At the GFN1-xTB (tight binding) level, ordered PbSe0.125S0.125Te0.75 in P-1, triclinic shows a Voigt–Reuss–Hill shear modulus of 48.92 GPa, an isotropic Young's modulus in the Voigt–Reuss–Hill (VRH) scheme of 125.7 GPa, a highest Gamma-point phonon wavenumber of the calculated cell of 226.3 1/cm, a mixing energy relative to Pb4STe3 and Pb4SeTe3 in the C2/m structure of 1.458 meV/atom, a VRH Poisson's ratio of 0.285 and an isotropic aggregate VP of 4.194 km/s.
At the DFT (PBEsol) level, nickel-site lead (Pb(Ni)) in L12 Ni3Al (8.33% Pb-doped) shows a cell spin magnetic moment of 0.000 Bohr magnetons and a maximum local spin moment of 0.000 Bohr magnetons.
At the HSE06 hybrid DFT level, Ge substituting for As in Rb2SnAs2 in Ibam (1 in 12) shows a theoretical maximum bandgap in the neighbourhood of the Fermi energy of 1.109 eV, a theoretical ε(lowest unoccupied) − ε(highest occupied) of 1.109 eV, a cell spin magnetic moment of 1 Bohr magnetons and a maximum local spin moment of 0.361 Bohr magnetons.
At the HSE06 hybrid DFT level, a neutral oxygen vacancy defect (Vac(O)) (site 1 of 2) in LuH2O2Cl in P2_1/m, monoclinic (pure-element reservoirs, 24-atom supercell) shows a formation enthalpy of 4.27 eV.
According to r2SCAN meta-GGA, a (111)-oriented surface of Cu3Au-type Ni3Sn (d_slab = 6.4 Å) has a mean distance to the closest neighbouring atom of 2.533 Å, an extent of the slab's atomic coordinates along the surface normal of 4.621 Å and a min. internuclear distance of 2.509 Å.
According to WC, La3P2 in R-3m, rhombohedral has a DOS within ~0.2 eV of EF of 0.964 states/eV per atom.
According to OFR2, a neutral gallium vacancy defect (Vac(Ga)) (next to 2 Ga, 6 Zn and 4 Zr) in Zr2Zn3Ga3 in Pmmm, orthorhombic (pure-element reservoirs, 32-atom supercell) (remark: doubtful: it includes the strain energy of another functional's geometry) has a formation enthalpy of 2.02 eV.
According to DFT (PBEsol), Y4RuNi3 in P4/mmm, tetragonal has a DOS within ~0.4 eV of EF of 0.562 states/eV per atom.